Q: What does r²SCAN give for a periodically ordered alloy containing 1 In_Ga per 2 Ga lattice sites in gallium nitride (GaN) (P63mc) (wurtzite-type, uncharged GaInN2 cell in space group P3m1 with full (0001) monolayers of In, [0001] tensile loading with all other stresses relaxed to zero)?
A: The interatomic distance of the most elongated In-N neighbor pair at 12.5% strain in tension is 2.423 Å, the interatomic distance of the most elongated In-N neighbor pair at 15% strain in tension is 2.540 Å, the interatomic distance of the most elongated In-N neighbor pair at 16.2% strain in tension is 2.605 Å and the interatomic distance of the most elongated In-N neighbor pair at 17.5% strain in tension is 2.682 Å.